First-principles data

compound	symmetry	functional	remark	energy of mixing from BP and GaP in the P63mc structure [meV/atom]
GaBP2	Cm	r2SCAN+D3(BJ)	doubtful: it includes the strain energy of another functional's geometry	245.1